DFT results

- interstitial C near the a-HfO2/a-In3GaZn2O8 interface, 0.9 Å into the amorphous In3GaZn2O8 from interface 2, bonded to 3 O at charge +4, bonded to 1 In + 2 O at charge +2: r2SCAN (remark: one site in one model; a metastable level in HSE06; the glass itself may hold the carrier; includes a wider rearrangement of the stack; not converged with the cell's size; the same calculation in HSE06 missed its lab check) defect level (+3/+2) above EV of a-In3GaZn2O8 0.87 eV